AgPd(SO4)2 (C2/m) | r²SCAN and PBEsol+U | frequency of the highest polar LO mode 1238 cm^-1
SrBa3Sb2O9 (P-1) | r²SCAN | frequency of the highest polar LO mode 742 cm^-1